DFT results

We ran GGA-PBE on the point defect Mg_Ag in AgCuIn4 [I422] (on 1 of 4 sublattice sites) and found that its unit-cell edge length a is 6.935 angstrom, its lattice parameter c is 5.519 angstrom, its average distance from the impurity site to the 10 nearest atoms is 2.939 angstrom and its change in average atomic volume is 1.027 %.
When Hf3C2N [Immm] is calculated with GGA-PBE, the calculated electronic band gap is 0.0 eV.
We ran GGA-PBE on the (11-20) surface of ScZnAlO4 [R3m] (4.8 Å film) and found that its ionization potential (IP) is 5.7 eV.
We ran r²SCAN on beta-Nb2N [P-31m] and found that its N(E) within ~0.4 eV of E_F is 0.383 states/eV per atom.
We ran GGA-PBEsol on MnS(110) surface [Fm-3m] (10.1 Å thick) and found that its magnetic moment per atom is 1.8 μB per atom.
When Sn2SiGe3(11-20) surface [P3m1] (4.2 Å film with H-terminated surfaces) is calculated with WC, the EA is 3.2 eV.
When a sheet of Sn5S3Se7 [Cm] (1 layer) is calculated with HSE06@PBE (remark: doubtful), the EA is 5.0 eV.
When P substituting for Ge (site 1 of 2) in Ge3Si7 [C2] (1 in 9) is calculated with GGA-PBE, the substitution energy is 0.3 eV.
When HfTiZr2O8 [P1] is calculated with GGA-PBE, the mean Ti–neighbor distance (7 nearest neighbors) is 2.141 angstrom.
When In substituting for Al in ScAlO3 [R32] (1 in 8) is calculated with GGA-PBEsol, the unit-cell edge length a is 5.101 angstrom, the lattice parameter c is 13.69 angstrom, the average distance from the impurity site to the 6 nearest atoms is 2.153 angstrom and the change in average atomic volume is 2.405 %.
We ran PBE+D3(BJ) on WMo2VS3O5 [Cm] and found that its ρ_calc is 6.053 g/cm^3, its mean NN distance is 2.093 angstrom, its unit-cell edge length a is 22.71 angstrom, its cell parameter along the b axis is 2.928 angstrom, its lattice parameter c is 5.024 angstrom and its lattice parameter β (conventional cell) is 98.03 °.
We ran GGA-PBE on a neutral Te vacancy (site 1 of 6) in a sheet of Bi3SbTe6 (20-atom cell) and found that its EA is 4.4 eV.
We ran r²SCAN on Be5Sc [P6/mmm] and found that its unit-cell edge length a is 4.538 angstrom and its lattice parameter c is 3.513 angstrom. Experimentally, it has a = 4.55, c = 3.5 Å (CaCu5 type).
When BeZn2S2Se(11-20) surface [P3m1] (3.7 Å thick) is calculated with PW91, the EA is 3.1 eV.
When the (010) surface of Ru2PAs [Pmc21] (6.5 Å film) is calculated with GGA-PBE, the surface energy σ is 1.9 J m⁻².
We ran GGA-PBEsol on thiospinel NiCo2S4 and found that its N(E) within ~0.4 eV of E_F is 0.524 states/eV per atom.